DFT results

- rhombohedral Se2Ti in R-3c: r2SCAN+rVV10 formation energy -1.29 eV/atom
- tetragonal InNaO4Sn in P4122: HSE theoretical least direct gap 3.57 eV, theoretical band gap with spin-orbit coupling 3.57 eV, density 5.58 g/cm³, energy above competing phases 5 meV/atom
- HfMo2O5 in P-1: r²SCAN formation energy -2.43 eV/atom
- rhombohedral O6Ru2Si in R-3: r²SCAN volume 11.5 Å³/atom
- trigonal KO6SbTe in P312: r2SCAN+rVV10 formation energy -1.54 eV/atom
- orthorhombic InP5Zn4 in Cmc21: r2SCAN+rVV10 magnetic moment 0.00 μB/atom
- CoNi in R-3m: r²SCAN shear modulus 104 GPa, Young's modulus 269 GPa [experimental value: CoNi (fcc, Fm-3m): shear modulus = 69.6 GPa, Young's modulus = 183.4 GPa (tensile test)]
- triclinic B2Ba2F14Si (10-2) surface in P1: r²SCAN surface energy 0.35 J/m2
- TiCrMnC in P4/nmm: r²SCAN bulk modulus 125 GPa
- rhombohedral AlCu3LaO12Tc3 in R-3: r2SCAN+U density 6.69 g/cm³, energy above competing phases 14 meV/atom
- tetragonal CMoSr in P4/nmm: r²SCAN volume 26.1 Å³/atom
- orthorhombic La3Ru in Pnma: r²SCAN volume 31.1 Å³/atom